First-principles data

compound  symmetry  method  result
Rb3Pa2PuO9  P-3m1  r²SCAN  magnetic moment 0.2 Bohr magnetons per atom
Rb3IrF6  C2/m  r²SCAN  convex hull distance ΔE_hull 10 meV/atom; cohesion energy 3.96 eV per atom; density 4.95 g/cm3; energy of formation including the spin-orbit interaction -2.506 eV per atom
MnPaNpO6  P21/c  r2SCAN+U  Mn 3d electron count per atom (filled states) 5.1; manganese 3d band centre (filled states only, valence band top at zero) -2.19 eV; Pa 6d electron count per atom (filled states) 1.5; protactinium 6d band centre (filled states only, valence band top at zero) -3.96 eV; Pa 5f electron count per atom (filled states) 1.4; protactinium 5f band centre (filled states only, valence band top at zero) -2.51 eV
KInSb  C2/m  HSE06  calculated Eg 0.6 eV
Co2CrGe  P4/mmm  r²SCAN  real part ε1 of the complex permittivity for 633 nm light 16; imaginary part of the dielectric constant at a wavelength of 633 nm 18
La2HBr3  C2/m  r2SCAN+rVV10 shifted to the HSE06 gap  calculated excess of the optical onset over the energy gap 0.25 eV; threshold energy for direct absorption of 10 per micrometer 0.92 eV; coefficient of direct absorption for 589 nm light 28 per μm; limiting efficiency of a 0.5-micrometre-thick solar cell based on the direct absorption spectrum 8.8 %
NaLa2(CO3)3F  P-6m2  r²SCAN  me* 4.80 m₀
La2Ag3Al4Sn  P-4m2  r²SCAN  E_form -0.4 eV per atom
Mg6PdIn2  P-62m  r²SCAN  CIELAB lightness L* 91; color coordinate a* 2; color parameter b* 0.00; CIE 1976 a,b chroma 2
BaMgHgF6  Imma  r²SCAN  E(VB) − E(VB−1) 0.14 eV
InUS4  P2/m  r2SCAN+rVV10 shifted to the HSE06 gap  zero-frequency electronic refractive index 2.56; high-frequency dielectric constant 6.53; index of refraction n for 589 nm light 2.75; optical birefringence (λ → ∞) 0.294; Δn at 589 nm 0.366; threshold energy for direct absorption of 1 per micrometer 2.84 eV
PdAu8  I4/mmm  r²SCAN  cell volume per atom 17 Å3/atom